## (101)-oriented α-cristobalite SiO2 with a single-silanol surface concentration of 4.9 × 10¹⁴ cm⁻², surface O atom (bonded to Si, and to Hf of the adsorbate; 0.3 Å below the adsorbate-free surface's top heavy atom) beside reacted Hf(OEt)4 (turned into C8H21HfO4 (with H from the slab, on O)), adsorption density 0.61 nm⁻²
HSE06 ΔSCF on r2SCAN+rVV10 geometries results
remark: its lab check passed, but had no case like this; other products may be lower
EB(O 1s) (adsorbate-free surface E_vac = 0, calibrated to one experimental line): 535.92 eV
ΔEB(O 1s) relative to the substrate line: -2.03 eV

## hydroxylated (-111) face of monoclinic-phase HfO2 bearing 2.3 terminal and 2.3 bridging OH groups per square nanometer, surface O atom (bonded to Hf, and to Hf of the adsorbate; accepting an H bond from O; level with the adsorbate-free surface's top heavy atom) beside the adsorbed product of the step O-Hf(OMe)3* + H2O → O-Hf(OH)(OMe)2* + MeOH (earlier: Hf(OMe)4 monomer binds at O-H and loses OMe as MeOH), adsorption density 0.76 nm⁻²
PBEsol ΔSCF on r2SCAN+rVV10 geometries results
remark: its lab check passed, but had no case like this; the product may have lower forms
EB(O 1s) (adsorbate-free surface E_vac = 0, calibrated to one experimental line): 535.21 eV
ΔEB(O 1s) relative to the substrate line: -0.14 eV